C4H8N2S2 (C2/c), P = 2 GPa; PBEsol+D3(BJ); calculated smallest direct gap 3.632 eV
ordered GaSe0.5S0.5 (Cm); DSH (remark: doubtful: the step to a band edge, which was taken from another method's bands, may not hold here); calculated smallest direct gap 3.003 eV
H6LiMnNa2 (P-3m1); DFT (LDA); formation energy -0.24 eV per atom
Cu5Ti (F-43m), ε = +1.5% along [110], all other strain components zero; r2SCAN+D3(BJ); density of states within about 0.2 eV of the Fermi level 0.665 states/eV per atom; energy relative to the unstrained cell 2.250 meV/atom; uniaxial stress, positive in tension 3.874 GPa
Nb2Ru3Sn2 (R3m), strained +1.5% in shear between [1-100] and [11-20]; DFT (PBEsol); energy relative to the unstrained cell 1.042 meV/atom; shear stress 1.319 GPa
Ga5In2P7 (R3m), ε_[0001] = +4.5%, uniaxial; DFT (LDA); calculated smallest direct gap 0.421 eV
BaIn2Ir (Cmcm); DFT (PBEsol); density of states within about 0.2 eV of the Fermi level 0.471 states/eV per atom
La2Sn2Zr (Immm); SevenNet-l3i5 (machine-learned potential); volume 31.0 Å³ per atom
NbSbZr2 (Ama2); DFT (r2SCAN); density 7.927 g/cm³; mean distance to the nearest neighbour 2.812 Å; lattice constant a 5.494 Å; lattice constant b 7.879 Å; lattice constant c 7.686 Å; mean distance from the Zr site to its 14 nearest neighbours 3.201 Å
As3GaIn5Sb3 (Pmm2); WC; volume 30.9 Å³ per atom
Li2O6SeSi (R3); DFT (PBEsol); volume 9.1 Å³ per atom
zincblende magnesium selenide, under biaxial strain of +1.5% in the (001) plane; DFT (PBEsol); volume 26.3 Å³ per atom